Simulation summary

Within harmonic transition-state theory on rev-vdW-DF2, the reaction Ru(cyclo[C(CHCH3)CHCHCHCH])(dmpd)* → Ru(dmpd)* + cyclo[C(CHCH3)CHCHCHCH]* on Ru(10-11) (dmpd: 2,4-dimethylpentadienyl) (remark: this method missed its lab check on barriers; close to its periodic image, so may depend on the cell's size; the barrier may be too low, as DFT didn't follow the whole path; the saddle is mainly another motion than the bond's breaking) is found to have a log10 k_fwd (s⁻¹) at 200 °C of 9.7, a log10 k_fwd (s⁻¹) at 300 °C of 10.2 and a log10 k_fwd (s⁻¹) at 400 °C of 10.6.
Within harmonic transition-state theory on RPBE//rev-vdW-DF2, C2H4* → CH2CH* + H* on Mo(111) is found to have a log10 k_fwd (s⁻¹) at 200 °C of 6.3, a log10 k_fwd (s⁻¹) at 300 °C of 7.4, a log10 k_fwd (s⁻¹) at 400 °C of 8.2, a log10 of the site-normalized backward rate constant in s⁻¹ at unit coverages, 300 °C of 5.8 and a log10 of the probability of reaction per surface impingement from the gas at 300 °C of -2.2.
breakdown of RhH(PF3)4* into RhH(PF3)3* and PF3* on an Rh(111) surface carrying a preadsorbed P layer of 5.1 atoms per nm² (1.57 nm² cell) was studied in harmonic transition-state theory on optB88-vdW//rev-vdW-DF2 (remark: the same calculation in rev-vdW-DF2 missed its lab check on clean surfaces' barriers), where its log10 k_fwd (s⁻¹) at 200 °C equals 4.4, its log10 k_fwd (s⁻¹) at 300 °C equals 6.0, its log10 k_fwd (s⁻¹) at 400 °C equals 7.1 and its log10 of the probability of reaction per surface impingement from the gas at 300 °C equals -5.5.
the reaction IrO* → Ir* + O* on Ir(111) precovered with 7.8 O per nm² (1.03 nm² cell) was studied in harmonic transition-state theory on rev-vdW-DF2 (remark: this method missed its lab check on clean surfaces' barriers; may be too fast, as any rise to the separated fragments isn't counted), where its log10 k_fwd (s⁻¹) at 200 °C equals -13.3, its log10 k_fwd (s⁻¹) at 300 °C equals -8.8 and its log10 k_fwd (s⁻¹) at 400 °C equals -5.6.
H atom transfer from adsorbed CH2C to the Al-terminated Al3Ta(110) surface, leaving CHC* was studied in harmonic transition-state theory on rev-vdW-DF2 (remark: this method missed its lab check on barriers), where its log10 k_fwd (s⁻¹) at 200 °C equals 1.2, its log10 k_fwd (s⁻¹) at 300 °C equals 3.3, its log10 k_fwd (s⁻¹) at 400 °C equals 4.8 and its log10 of the site-normalized backward rate constant in s⁻¹ at unit coverages, 300 °C equals 9.1.